Computed values

[PBE] FeB-type TiSi: E_form = -0.8 eV atom⁻¹; vs measured: formation enthalpy -39.2 kcal/mol (orthorhombic)
[PBE+D3(BJ)] rhombohedral InSbSeTe2 (No. 160): E_form = -0.3 eV atom⁻¹
[vdW-DF-cx] InTe (R3m): E_form = -0.3 eV atom⁻¹; vs measured: InTe (I4/mcm): formation enthalpy -17.2 kcal/mol (298 K)
[PBE] tetragonal TaRu2Al (No. 123): E_form = -0.7 eV atom⁻¹
[PBE] β-Sn3N4: E_form = 0.3 eV atom⁻¹
[vdW-DF-C09] monoclinic ordered In0.5Ga0.25Al0.25Sb0.25As0.75 (No. 8): E_form = -0.2 eV atom⁻¹
[MACE-MPA-0 (machine-learned potential)] tetragonal Ni2CuZn3 (No. 123): E_form = -0.2 eV atom⁻¹
[PBEsol] monoclinic ordered MgAg2Si0.5Ge0.5Te4 (No. 5): E_form = -0.2 eV atom⁻¹
[PBEsol] tetragonal B8AsP3Sb4 (No. 119): E_form = 0.1 eV atom⁻¹
[PBEsol] monoclinic HfSnW2O10 (No. 6): E_form = -2.3 eV atom⁻¹
[LDA] monoclinic Ge5SiP6 (No. 8) (remark: doubtful: it includes the strain energy of another functional's geometry): E_form = 0.0 eV atom⁻¹
[PBE] Ga5AlSbP5 (Cm): E_form = -0.4 eV atom⁻¹
[PBE+D3(BJ)] rhombohedral AlSb (No. 166), nanosheet, 1-layer: E_form = 0.3 eV atom⁻¹
[r2SCAN] rhombohedral Ni8TiGeSi6 (No. 146): E_form = -0.4 eV atom⁻¹
[PBE] trigonal AuCuSn2 (No. 156): E_form = -0.1 eV atom⁻¹
[PET-OMat-S (machine-learned potential)] B20 CoGe: E_form = -0.2 eV atom⁻¹
[LDA] monoclinic SnPtS4 (No. 12) (remark: doubtful: it includes the strain energy of another functional's geometry): E_form = -0.5 eV atom⁻¹
[LDA] Cd2AsBr (R3m) (remark: doubtful: it includes the strain energy of another functional's geometry): E_form = -0.3 eV atom⁻¹
[PET-MAD-S 1.6 (machine-learned potential)] trigonal RuIr (No. 164): E_form = 0.0 eV atom⁻¹
[PET-OMAD-S (machine-learned potential)] hexagonal HfN (No. 194): E_form = -1.9 eV atom⁻¹; vs measured: HfN (Fm-3m): formation enthalpy -374 kJ/mol (298 K)
[PBEsol] FeB-type HfSi: E_form = -0.9 eV atom⁻¹; vs measured: formation enthalpy -34 kcal/mol (298 K, listed as formation energy)
[PBE+D3(BJ)] cubic ordered InSb0.25As0.75 (No. 215): E_form = -0.1 eV atom⁻¹
[r2SCAN] KHgAs (P63/mmc): E_form = -0.5 eV atom⁻¹
[LDA] Y3InGa3AlN8 (Pm): E_form = -1.1 eV atom⁻¹
[r2SCAN] MoSeTe, nanosheet (remark: doubtful: it includes the strain energy of another functional's geometry): E_form = -0.5 eV atom⁻¹
[PBEsol] Zr3RhCu2 (Cmmm): E_form = -0.4 eV atom⁻¹
[MACE-MPA-0 (machine-learned potential)] rhombohedral NbSSe (No. 160), nanosheet, 1-layer (remark: doubtful: it includes the strain energy of another functional's geometry): E_form = -0.9 eV atom⁻¹
[MACE-MPA-0 (machine-learned potential)] monoclinic ordered Sn0.25Si0.75 (No. 11): E_form = 0.1 eV atom⁻¹
[PBE] monoclinic Mg4Cd2SSe2Te3 (No. 8): E_form = -0.9 eV atom⁻¹
[PBEsol] WVSe3S, nanosheet: E_form = -0.7 eV atom⁻¹
[MACE-MPA-0 (machine-learned potential)] Mg2PtAg (P4/mmm): E_form = -0.6 eV atom⁻¹
[PBE] monoclinic ordered Ge0.875Si0.125 (No. 12): E_form = 0.0 eV atom⁻¹